DFT results

We ran DFT (PBEsol) on Ni3Pt3Co3WMn2 in P-1 and found that its energy of mixing from MnCoPtNi and WCoPtNi in the Pmmm structure is -40.20 meV/atom, its Poisson's ratio (Hill average) is 0.274, its longitudinal speed of sound in a polycrystal is 5.410 km/s, its transverse speed of sound in a polycrystal is 3.019 km/s and its elastic Debye temperature is 434.0 K.